crystal, space group, system, theory, work function [eV]
Y2SiS(001) slab, I41/amd, slab thickness = 11.3 Å, PBEsol, 3.85